gaseous Mo(O)EtCl, name: chloro(ethyl)oxomolybdenum by ωB97M-V without VV10//ωB97X-D3(BJ) (remark: a ground state's spin is unsure) -> dipole moment 3.86 D
two-atom system of uncharged Ag and Tl in free space, lowest electronic state found, positive when Tl carries the partial positive charge by scalar-relativistic r2SCAN -> dipole moment (0.4 Å apart) 0.61 D, dipole moment (0.45 Å apart) -3.17 D, dipole moment (0.5 Å apart) -0.94 D, dipole moment (0.6 Å apart) 2.03 D, dipole moment (0.7 Å apart) 1.20 D, dipole moment (0.8 Å apart) 0.91 D
an isolated pair of neutral Cd and Sn atoms, lowest electronic state found, positive if the Sn end is positive by scalar-relativistic r2SCAN -> dipole moment (1.4 Å apart) 0.07 D, dipole moment (1.5 Å apart) -0.24 D, dipole moment (1.6 Å apart) -0.52 D, dipole moment (1.8 Å apart) -0.98 D, dipole moment (2 Å apart) -1.35 D, dipole moment (2.2 Å apart) -1.64 D
gaseous GeMe3(SMe) by PBE0-D3(BJ) -> dipole moment 1.94 D, HOMO energy -6.36 eV, computed HOMO-LUMO gap 6.03 eV, zero-point energy 391.4 kJ/mol, standard entropy at 298 K 436 J/(mol K), harmonic wavenumber of the strongest infrared band 842 cm-1
gaseous In(dmap), dmap: 1-dimethylamino-2-propoxo by PBE0-D3(BJ) -> dipole moment 3.76 D, HOMO energy -5.85 eV, computed HOMO-LUMO gap 4.89 eV, zero-point energy 449.7 kJ/mol, standard entropy at 298 K 422 J/(mol K), harmonic wavenumber of the strongest infrared band 2991 cm-1
gaseous Si(OH)(CH3)3 by ωB97X-D3(BJ) -> dipole moment 1.38 D
an isolated pair of neutral Ar and W atoms, lowest electronic state found, positive if the W end is positive by scalar-relativistic r2SCAN -> dipole moment (0.3 Å apart) -2.16 D, dipole moment (0.35 Å apart) -2.19 D, dipole moment (0.4 Å apart) -2.85 D, dipole moment (0.45 Å apart) -2.73 D, dipole moment (0.5 Å apart) -2.72 D, dipole moment (0.6 Å apart) -2.38 D
an isolated pair of neutral Xe and Hg atoms, lowest electronic state found, positive if the Hg end is positive by scalar-relativistic r2SCAN -> dipole moment (0.9 Å apart) 0.39 D, dipole moment (1 Å apart) -2.03 D, dipole moment (1.1 Å apart) -3.25 D, dipole moment (1.2 Å apart) -3.74 D, dipole moment (1.3 Å apart) -3.90 D, dipole moment (1.4 Å apart) -3.94 D
gaseous BiCl2(hmds), hmds: bis(trimethylsilyl)amido by PBE0-D3(BJ) -> dipole moment 4.18 D, HOMO energy -7.27 eV, computed HOMO-LUMO gap 5.64 eV, zero-point energy 606.7 kJ/mol, standard entropy at 298 K 631 J/(mol K), harmonic wavenumber of the strongest infrared band 887 cm-1
gaseous P(nPr)Cl2 by PBE0-D3(BJ) -> dipole moment 2.50 D, HOMO energy -7.40 eV, computed HOMO-LUMO gap 6.44 eV, zero-point energy 257.8 kJ/mol, standard entropy at 298 K 385 J/(mol K), harmonic wavenumber of the strongest infrared band 515 cm-1
gaseous Ru(CH3)Cp(CO)2 by ωB97X-D3(BJ) -> dipole moment 3.07 D
gaseous MoOI4 by PBE0-D3(BJ) -> dipole moment 1.36 D, HOMO energy -7.08 eV, computed HOMO-LUMO gap 1.82 eV, zero-point energy 15.4 kJ/mol, standard entropy at 298 K 465 J/(mol K), harmonic wavenumber of the strongest infrared band 1085 cm-1
gaseous Pt(SiH2Cl)Cl3(CO)2 by ωB97X-D3(BJ) -> dipole moment 2.43 D
an isolated pair of neutral Mg and Re atoms, lowest electronic state found, positive if the Re end is positive by scalar-relativistic r2SCAN -> dipole moment (0.6 Å apart) 1.00 D, dipole moment (0.7 Å apart) 1.68 D, dipole moment (0.8 Å apart) 0.96 D, dipole moment (0.9 Å apart) 0.65 D, dipole moment (1 Å apart) -1.01 D, dipole moment (1.1 Å apart) -1.27 D
two-atom system of uncharged F and Ba in free space, lowest electronic state found, positive when Ba carries the partial positive charge by scalar-relativistic r2SCAN -> dipole moment (0.5 Å apart) 0.23 D, dipole moment (0.6 Å apart) 3.96 D, dipole moment (0.7 Å apart) 4.58 D, dipole moment (0.8 Å apart) 2.23 D, dipole moment (0.9 Å apart) 0.30 D, dipole moment (1 Å apart) -0.87 D
gaseous Al(nBu)Cl2, name: butyldichloroaluminium by ωB97M-V without VV10//ωB97X-D3(BJ) -> dipole moment 3.04 D
gaseous [Sr(NEtMe)2]2 by PBE0-D3(BJ) -> dipole moment 9.09 D, HOMO energy -4.05 eV, computed HOMO-LUMO gap 2.76 eV, zero-point energy 1137.7 kJ/mol, standard entropy at 298 K 773 J/(mol K), harmonic wavenumber of the strongest infrared band 2858 cm-1
gaseous MoHCl4, name: tetrachlorohydridomolybdenum by ωB97M-V without VV10//ωB97X-D3(BJ) -> dipole moment 0.10 D
gaseous c-C4F8O, name: octafluorotetrahydrofuran by ωB97M-V without VV10//ωB97X-D3(BJ) -> dipole moment 0.26 D, mean static electronic polarizability 8.50 Å³
gaseous Al(OSi(NH2)3)(CH3)2 by ωB97X-D3(BJ) -> dipole moment 4.28 D
gaseous Ti(iBu)(NMe2)3 by PBE0-D3(BJ) -> dipole moment 1.50 D, HOMO energy -6.10 eV, computed HOMO-LUMO gap 5.66 eV, zero-point energy 959.3 kJ/mol, standard entropy at 298 K 630 J/(mol K), harmonic wavenumber of the strongest infrared band 2972 cm-1
gaseous Cu(hfac)2, from the crystal with space group P-1, 1 formula unit per primitive cell by rev-vdW-DF2 -> dipole moment 0.00 D, mean Cu-O bond length 1.927 Å
gaseous WOCl4, name: tetrachlorooxotungsten by ωB97M-V without VV10//ωB97X-D3(BJ) -> dipole moment 0.49 D
gaseous SnMeF3 by PBE0-D3(BJ) -> dipole moment 4.67 D, HOMO energy -10.20 eV, computed HOMO-LUMO gap 8.26 eV, zero-point energy 110.7 kJ/mol, standard entropy at 298 K 358 J/(mol K), harmonic wavenumber of the strongest infrared band 647 cm-1
gaseous YCp3(NH3) by PBE0-D3(BJ) -> dipole moment 3.90 D, HOMO energy -5.35 eV, computed HOMO-LUMO gap 4.56 eV, zero-point energy 761.6 kJ/mol, standard entropy at 298 K 540 J/(mol K), harmonic wavenumber of the strongest infrared band 789 cm-1
gaseous Sc(MeCp)2(SiH3) by ωB97X-D3(BJ) -> dipole moment 3.85 D
gaseous Ir(hfac)(C2H4), name: (ethylene)(hexafluoroacetylacetonato)iridium by ωB97M-V without VV10//ωB97X-D3(BJ) -> dipole moment 1.33 D
gaseous CH2tBu, name: neopentyl radical by ωB97M-V without VV10//ωB97X-D3(BJ) -> dipole moment 0.29 D
an isolated pair of neutral Ti and Pd atoms, lowest electronic state found, positive if the Pd end is positive by scalar-relativistic r2SCAN -> dipole moment (2 Å apart) -2.35 D
gaseous Si(OMe)3(OSiH3) by PBE0-D3(BJ) -> dipole moment 1.03 D, HOMO energy -8.24 eV, computed HOMO-LUMO gap 8.02 eV, zero-point energy 418.5 kJ/mol, standard entropy at 298 K 504 J/(mol K), harmonic wavenumber of the strongest infrared band 1152 cm-1
gaseous Si(OH)(CH3)2(N(CH3)2) by ωB97X-D3(BJ) -> dipole moment 1.50 D
gaseous Pd(mmp)2, mmp: 1-methoxy-2-methyl-2-propoxo by PBE0-D3(BJ) -> dipole moment 1.08 D, HOMO energy -5.47 eV, computed HOMO-LUMO gap 4.35 eV, zero-point energy 838.4 kJ/mol, standard entropy at 298 K 565 J/(mol K), harmonic wavenumber of the strongest infrared band 990 cm-1